{"formula": "lithium aluminum oxide (LiAlO₂)", "sg": "P4₁2₁2, no. 92", "xc": "r2SCAN", "bulk modulus [GPa]": 101}
{"formula": "La3Se4", "sg": "I-43d", "xc": "r2SCAN", "bulk modulus [GPa]": 68}
{"formula": "Sn₃PbTe₄", "sg": "Pm3̄m, no. 221", "xc": "r2SCAN+rVV10", "bulk modulus [GPa]": 46}
{"formula": "PdBa₂O₃", "sg": "Immm, no. 71", "xc": "r2SCAN", "bulk modulus [GPa]": 97}
{"formula": "GaZnON", "sg": "R3m, no. 160", "xc": "r2SCAN", "bulk modulus [GPa]": 173}
{"formula": "In₄Mg₂Se₃S₅", "sg": "P3m1, no. 156", "xc": "r2SCAN+rVV10", "bulk modulus [GPa]": 38}
{"formula": "Zn₂HgAg₂", "sg": "R3̄m, no. 166", "xc": "r2SCAN+rVV10", "bulk modulus [GPa]": 95}
{"formula": "BiSnAl₃KSb₃", "sg": "P3m1, no. 156", "xc": "r2SCAN", "bulk modulus [GPa]": 35}
{"formula": "CuKS₂", "sg": "Cmcm, no. 63", "xc": "r2SCAN", "bulk modulus [GPa]": 21}
{"formula": "SnAg₂Cu₂", "sg": "P4/m, no. 83", "xc": "r2SCAN+rVV10", "bulk modulus [GPa]": 116}
{"formula": "NbTa₄Ti₃Gd₄Ca₃NaO₂₈", "sg": "P1, no. 1", "xc": "r2SCAN", "bulk modulus [GPa]": 120}
{"formula": "ZnW₂V₂Ti₂", "sg": "I4/mmm, no. 139", "xc": "LDA", "bulk modulus [GPa]": 192}
{"formula": "lanthanum borogermanate stillwellite", "sg": "P3₁, no. 144", "xc": "r2SCAN", "bulk modulus [GPa]": 143}
{"formula": "TbTeF", "sg": "P2₁3, no. 198", "xc": "r2SCAN", "bulk modulus [GPa]": 63}
{"formula": "BeBON", "sg": "R3m, no. 160", "xc": "r2SCAN", "bulk modulus [GPa]": 299}
{"formula": "WIn₆O₁₂", "sg": "R3̄, no. 148", "xc": "r2SCAN", "bulk modulus [GPa]": 174}
{"formula": "CuAu2TaTe4", "sg": "P-42c", "xc": "r2SCAN", "bulk modulus [GPa]": 31}
{"formula": "TiFe₂MnO₆", "sg": "R3, no. 146", "xc": "r2SCAN+U", "bulk modulus [GPa]": 195}
{"formula": "ScVCoB6", "sg": "Pmma", "xc": "r2SCAN", "bulk modulus [GPa]": 255}
{"formula": "Ge5Te6", "sg": "R-3m", "xc": "r2SCAN+rVV10", "bulk modulus [GPa]": 40}
{"formula": "Sc₁₄LiNa₆As₇S₁₄", "sg": "R3̄, no. 148", "xc": "r2SCAN+rVV10", "bulk modulus [GPa]": 65}
{"formula": "CdMg₅S₆", "sg": "C2/m, no. 12", "xc": "r2SCAN", "bulk modulus [GPa]": 80}
{"formula": "Be₅Te₄Se", "sg": "I4̄m2, no. 119", "xc": "r2SCAN+rVV10", "bulk modulus [GPa]": 64}
{"formula": "Pt₂LaCa₇", "sg": "C2, no. 5", "xc": "r2SCAN", "bulk modulus [GPa]": 23}